First-principles data

monoclinic Fe2PdCl8 (C2/m, No. 12); r2SCAN+U+rVV10; Fe–Cl nearest-neighbor distance: 2.14 angstrom; Pd–Cl nearest-neighbor distance: 2.33 angstrom
orthorhombic Sc3Ni3In (Cmcm, No. 63); r²SCAN; shortest Ni–Ni distance: 2.30 angstrom; Sc–Ni nearest-neighbor distance: 2.55 angstrom; Ni–In nearest-neighbor distance: 2.61 angstrom
FrGaCr2O8 (P-3); r2SCAN+U; Cr–O nearest-neighbor distance: 1.60 angstrom; Ga–O nearest-neighbor distance: 1.96 angstrom; Fr–O nearest-neighbor distance: 3.18 angstrom
Mg6In2Ga (C2/m); r²SCAN; Mg–Ga nearest-neighbor distance: 2.99 angstrom; Mg–In nearest-neighbor distance: 3.04 angstrom
RbAg2ZrBr8 (P-1); r2SCAN+rVV10; Ag–Br nearest-neighbor distance: 2.58 angstrom; Zr–Br nearest-neighbor distance: 2.62 angstrom; Rb–Br nearest-neighbor distance: 3.39 angstrom
Sr12RhBi6 (R-3); r2SCAN+rVV10; Sr–Rh nearest-neighbor distance: 2.94 angstrom; Sr–Bi nearest-neighbor distance: 3.30 angstrom
tetragonal MnRuPdSn (I-4m2, No. 119); r²SCAN; Mn–Pd nearest-neighbor distance: 2.73 angstrom; Mn–Ru nearest-neighbor distance: 2.73 angstrom; Ru–Sn nearest-neighbor distance: 2.73 angstrom
tetragonal Sc2MgRh5Si2 (P4/mbm, No. 127); r²SCAN; Rh–Si nearest-neighbor distance: 2.33 angstrom; Sc–Si nearest-neighbor distance: 2.70 angstrom; Mg–Rh nearest-neighbor distance: 2.72 angstrom
C16H14CuN8 (P21/c); r2SCAN+rVV10; C–H nearest-neighbor distance: 1.08 angstrom; C–N nearest-neighbor distance: 1.34 angstrom; Cu–N nearest-neighbor distance: 1.95 angstrom
trigonal Li3CmAs2 (P-3m1, No. 164); r²SCAN; Li–As nearest-neighbor distance: 2.56 angstrom; shortest Li–Li distance: 2.65 angstrom; dNN(Cm–As): 3.02 angstrom
rhombohedral Rb3Er3PuS8 (R-3m, No. 166); r2SCAN+rVV10; Pu–S nearest-neighbor distance: 2.70 angstrom; Er–S nearest-neighbor distance: 2.72 angstrom; Rb–S nearest-neighbor distance: 3.31 angstrom
triclinic BaVO3(IO3) (P1, No. 1); r²SCAN; V–O nearest-neighbor distance: 1.66 angstrom; I–O nearest-neighbor distance: 1.82 angstrom; Ba–O nearest-neighbor distance: 2.69 angstrom
monoclinic KLaGeSe4 (P2_1, No. 4); r2SCAN+rVV10; Ge–Se nearest-neighbor distance: 2.32 angstrom; La–Se nearest-neighbor distance: 3.03 angstrom; K–Se nearest-neighbor distance: 3.34 angstrom
orthorhombic Ca3PtCu (Pmmn, No. 59); r²SCAN; Pt–Cu nearest-neighbor distance: 2.50 angstrom; Ca–Pt nearest-neighbor distance: 2.93 angstrom
CaYAlO4 (I4mm); r²SCAN; Al–O nearest-neighbor distance: 1.82 angstrom; Ca–O nearest-neighbor distance: 2.23 angstrom; Y–O nearest-neighbor distance: 2.23 angstrom
9R Li (R-3m); r²SCAN; shortest Li–Li distance: 3.09 angstrom